| Compound | Space group | Method | Result |
|---|---|---|---|
| Ba6Mg7F26 | Immm, no. 71 | r2SCAN meta-GGA | mean Ba on-site force constant 104 N/m; mean Mg on-site force constant 211 N/m; mean F on-site force constant 99 N/m |
| LiNbO2 | P63/mmc, no. 194 | r2SCAN meta-GGA | mean Li on-site force constant 48 N/m; mean Nb on-site force constant 548 N/m; mean O on-site force constant 214 N/m |
| CuAl3Se5 | P1, no. 1 | r2SCAN meta-GGA | mean Cu on-site force constant 59 N/m; mean Al on-site force constant 169 N/m; mean Se on-site force constant 142 N/m |
| ScV2Ga4 | I4/mmm, no. 139 | r2SCAN meta-GGA | mean Sc on-site force constant 109 N/m; mean V on-site force constant 168 N/m; mean Ga on-site force constant 125 N/m |
| C6H8CdN10O2 | Fdd2, no. 43 | r2SCAN+rVV10 | mean Cd on-site force constant 136 N/m; mean C on-site force constant 857 N/m; mean O on-site force constant 448 N/m; mean N on-site force constant 641 N/m; mean H on-site force constant 226 N/m |
| Rb2NaPaTe4 | P2/m, no. 10 | r2SCAN+rVV10 | mean Rb on-site force constant 30 N/m; mean Na on-site force constant 25 N/m; mean Pa on-site force constant 172 N/m; mean Te on-site force constant 68 N/m |
| Cu2CoSnS4 | I-42m | r2SCAN meta-GGA | mean Cu on-site force constant 68 N/m; mean Co on-site force constant 133 N/m; mean Sn on-site force constant 195 N/m; mean S on-site force constant 149 N/m |
| MgIn2VO6 | P1 | r2SCAN+U | mean Mg on-site force constant 161 N/m; mean In on-site force constant 263 N/m; mean V on-site force constant 363 N/m; mean O on-site force constant 200 N/m |
| FeCr2O4 | I41/amd | r2SCAN+U | mean Fe on-site force constant 146 N/m; mean Cr on-site force constant 382 N/m; mean O on-site force constant 233 N/m |
| K2HgO2 | I4/mmm | r2SCAN meta-GGA | mean K on-site force constant 44 N/m; mean Hg on-site force constant 253 N/m; mean O on-site force constant 145 N/m |
| AgCoF5 | C2/c | r2SCAN+U | mean Ag on-site force constant 212 N/m; mean Co on-site force constant 347 N/m; mean F on-site force constant 116 N/m |
| Sc5Ge3 | P63/mcm | r2SCAN meta-GGA | mean Sc on-site force constant 112 N/m; mean Ge on-site force constant 120 N/m |
| MnPd7 | Fm-3m, no. 225 | r2SCAN meta-GGA | mean Mn on-site force constant 89 N/m; mean Pd on-site force constant 140 N/m |
| LaNiSn | Pnma, no. 62 | r2SCAN meta-GGA | mean La on-site force constant 94 N/m; mean Ni on-site force constant 56 N/m; mean Sn on-site force constant 119 N/m |
| LaCrO4F | C2/m, no. 12 | r2SCAN meta-GGA | mean La on-site force constant 193 N/m; mean Cr on-site force constant 1014 N/m; mean O on-site force constant 261 N/m; mean F on-site force constant 80 N/m |
| Zn3BeSe4 | I-42m, no. 121 | r2SCAN meta-GGA | mean Zn on-site force constant 103 N/m; mean Be on-site force constant 108 N/m; mean Se on-site force constant 148 N/m |